Computed values

Y3NiGa3Si2 (yttrium nickel gallium silicide) in P31m, neutral Si-on-Ga antisite defect (Si_Ga), simulation box of 27 atoms by SOGGA11 -> average DOS within approximately ±0.4 eV of the Fermi level 0.445 states/eV per atom
Ta3W2N5 in Amm2, neutral Ta vacancy (site 3 of 3), 50-atom cell by HISS -> average DOS within approximately ±0.4 eV of the Fermi level 0.215 states/eV per atom